{"compound": "Ca2 Mg3 Zn1", "space_group": "R-3m", "system": "indium dopant on a zinc site (In(Zn)), substitution level 1/4", "method": "DFT-r2SCAN", "substitution energy [eV]": -0.76}
{"compound": "Cd1 S2 Zn1", "space_group": "I-4m2", "system": "tellurium dopant on a sulfur site (Te(S)) (next to 2 Cd and 2 Zn), substitution level 1/16", "method": "DFT-r2SCAN", "substitution energy [eV]": 1.07}
{"compound": "Co4Ga3Sn", "space_group": "R-3m", "system": "Si substituting for Sn, 1 in 4", "method": "DFT-r2SCAN", "remark": "doubtful", "substitution energy [eV]": -1.40}
{"compound": "Hf3 S5 Se3 Ti1", "space_group": "Cm", "system": "phosphorus dopant on a selenium site (P(Se)) (next to 2 Hf and 1 Ti), substitution level 1/9", "method": "rVV10", "remark": "doubtful: it relaxed to a cell whose proportions differ from the given one's by over 8%", "substitution energy [eV]": 1.71}
{"compound": "Pt1 S2 Se2 Ta1", "space_group": "P3m1", "system": "niobium dopant on a tantalum site (Nb(Ta)), substitution level 1/4", "method": "rVV10", "substitution energy [eV]": -0.15}
{"compound": "N3 Ta1 W2", "space_group": "P3m1", "system": "carbon dopant on a nitrogen site (C(N)) (site 3 of 6), substitution level 1/24", "method": "MS0", "remark": "doubtful: it includes the strain energy of another functional's geometry", "substitution energy [eV]": 1.47}
{"compound": "ScHf2Zn9", "space_group": "C2/m", "system": "Cd substituting for Zn (site 2 of 3), 1 in 27", "method": "DFT-PBEsol", "substitution energy [eV]": 0.45}
{"compound": "Cu1 La1 N4 Zr2", "space_group": "P2_1/m", "system": "zinc dopant on a copper site (Zn(Cu)), substitution level 1/4", "method": "DFT-r2SCAN", "substitution energy [eV]": -0.33}
{"compound": "Pt5 Rh1", "space_group": "P4/mmm", "system": "copper dopant on a platinum site (Cu(Pt)) (site 3 of 3), substitution level 1/45", "method": "r2SCAN+SOC", "remark": "doubtful: it includes the strain energy of another functional's geometry", "substitution energy [eV]": -0.26}
{"compound": "2H-YCuO2", "space_group": "P63/mmc", "system": "Re substituting for Y, 1 in 8", "method": "DFT-HSE06", "remark": "doubtful: it includes the strain energy of another functional's geometry", "substitution energy [eV]": 8.45}
{"compound": "Co1 Cr1 Mg1 S4", "space_group": "Imma", "system": "vanadium dopant on a chromium site, substitution level 1/4", "method": "SevenNet-l3i5 (machine-learned potential)", "substitution energy [eV]": -0.12}
{"compound": "bixbyite In2O3", "space_group": "Ia-3", "system": "Pt substituting for In (site 1 of 2), 1 in 16", "method": "WC", "remark": "doubtful: it includes the strain energy of another functional's geometry", "substitution energy [eV]": 3.39}